Computed values

Ca2 Ir5 Si4 (space group Fmmm) | DFT-r2SCAN | Ir 5d electron count per atom (filled states) 8.2 | DOS-weighted average of E − EF over occupied Ir 5d states -3.44 eV | Si 3p electron count per atom (filled states) 2.8 | DOS-weighted average of E − EF over occupied Si 3p states -4.61 eV
Br4 Cu1 Rb2 (space group P4/mmm) | r²SCAN+U+rVV10 | Rb 4p electron count per atom (filled states) 6.0 | Rb 4p-band center vs. VBM (occupied states) -9.46 eV | Cu 3d electron count per atom (filled states) 9.5 | Cu 3d-band center vs. VBM (occupied states) -3.44 eV | Br 4p electron count per atom (filled states) 5.6 | Br 4p-band center vs. VBM (occupied states) -1.61 eV
BaLaMg2In2 (space group P-3m1) | DFT-r2SCAN | In 5s electron count per atom (filled states) 1.4 | DOS-weighted average of E − EF over occupied In 5s states -5.40 eV | In 5p electron count per atom (filled states) 3.1 | DOS-weighted average of E − EF over occupied In 5p states -1.32 eV
Au1 Pd2 Ta1 (space group Pmmm) | DFT-r2SCAN | Ta 5d electron count per atom (filled states) 3.8 | DOS-weighted average of E − EF over occupied Ta 5d states -2.95 eV | Pd 4d electron count per atom (filled states) 9.2 | DOS-weighted average of E − EF over occupied Pd 4d states -3.64 eV | Au 5d electron count per atom (filled states) 9.6 | DOS-weighted average of E − EF over occupied Au 5d states -4.95 eV
IrSbS (space group Pbca) | DFT-r2SCAN | S 3p electron count per atom (filled states) 4.5 | S 3p-band center vs. VBM (occupied states) -4.28 eV
TiSiTe6 (space group C2/m) | r²SCAN+rVV10 | Ti 3d electron count per atom (filled states) 2.9 | Ti 3d-band center vs. VBM (occupied states) -1.99 eV | Si 3p electron count per atom (filled states) 2.5 | Te 5s electron count per atom (filled states) 1.9 | Te 5s-band center vs. VBM (occupied states) -11.30 eV | Te 5p electron count per atom (filled states) 4.1
Ag3 Pd2 Y1 (space group P6/mmm) | DFT-r2SCAN | Y 4d electron count per atom (filled states) 1.7 | DOS-weighted average of E − EF over occupied Y 4d states -2.65 eV | Pd 4d electron count per atom (filled states) 9.5 | DOS-weighted average of E − EF over occupied Pd 4d states -2.67 eV | Ag 4d electron count per atom (filled states) 9.8 | DOS-weighted average of E − EF over occupied Ag 4d states -4.97 eV
V3Ir2Ga3 (space group P-62m) | DFT-r2SCAN | V 3d electron count per atom (filled states) 3.9 | DOS-weighted average of E − EF over occupied V 3d states -1.97 eV | Ir 5d electron count per atom (filled states) 7.9 | DOS-weighted average of E − EF over occupied Ir 5d states -3.56 eV | Ga 4s electron count per atom (filled states) 1.1 | DOS-weighted average of E − EF over occupied Ga 4s states -6.79 eV
Au1 K2 O6 Pu1 (space group I4/mmm) | r²SCAN+U | Pu 5f electron count per atom (filled states) 4.8 | Pu 5f-band center vs. VBM (occupied states) -2.52 eV | O 2p electron count per atom (filled states) 4.6 | O 2p-band center vs. VBM (occupied states) -2.77 eV
Au3 P1 Sr2 (space group Pmm2) | DFT-r2SCAN | Au 5d electron count per atom (filled states) 9.8 | DOS-weighted average of E − EF over occupied Au 5d states -4.70 eV | P 3p electron count per atom (filled states) 4.4 | DOS-weighted average of E − EF over occupied P 3p states -3.11 eV
Ir1 Mn3 (space group Cmcm) | DFT-r2SCAN | Mn 3d electron count per atom (filled states) 5.6 | DOS-weighted average of E − EF over occupied Mn 3d states -3.23 eV | Ir 5d electron count per atom (filled states) 8.3 | DOS-weighted average of E − EF over occupied Ir 5d states -3.01 eV
Fe1 H4 N2 O4 P1 (space group Pccn) | DFT-r2SCAN | Fe 3d electron count per atom (filled states) 5.7 | Fe 3d-band center vs. VBM (occupied states) -4.40 eV | P 3p electron count per atom (filled states) 1.0 | P 3p-band center vs. VBM (occupied states) -5.66 eV | O 2p electron count per atom (filled states) 5.1 | O 2p-band center vs. VBM (occupied states) -3.49 eV
Ca1 Gd2 O4 (space group Pnma) | DFT-r2SCAN | Gd 5d electron count per atom (filled states) 1.3 | Gd 5d-band center vs. VBM (occupied states) -2.20 eV | Gd 4f electron count per atom (filled states) 7.1 | Gd 4f-band center vs. VBM (occupied states) -1.99 eV | O 2p electron count per atom (filled states) 5.0 | O 2p-band center vs. VBM (occupied states) -1.60 eV
P1 Pd5 Sc1 (space group P4/mmm) | DFT-r2SCAN | Sc 3d electron count per atom (filled states) 1.7 | DOS-weighted average of E − EF over occupied Sc 3d states -3.09 eV | Pd 4d electron count per atom (filled states) 9.2 | DOS-weighted average of E − EF over occupied Pd 4d states -3.55 eV | P 3p electron count per atom (filled states) 3.5 | DOS-weighted average of E − EF over occupied P 3p states -5.45 eV
Ca3Pd2Zn2As4 (space group P-3m1) | DFT-r2SCAN | As 4p electron count per atom (filled states) 4.5 | DOS-weighted average of E − EF over occupied As 4p states -2.59 eV
As2 C2 Cr1 Ti3 (space group P3m1) | DFT-r2SCAN | Ti 3d electron count per atom (filled states) 2.8 | DOS-weighted average of E − EF over occupied Ti 3d states -2.79 eV | Cr 3d electron count per atom (filled states) 5.0 | DOS-weighted average of E − EF over occupied Cr 3d states -2.60 eV | C 2p electron count per atom (filled states) 3.4 | DOS-weighted average of E − EF over occupied C 2p states -3.61 eV